{"compound": "Ba3ZrTi2O9", "space_group": "No. 25", "system": "+1% biaxial strain in the (010) plane", "method": "GGA-PBEsol", "remark": "doubtful", "hole eff. mass (directional harmonic avg.) [m_0]": 1.314}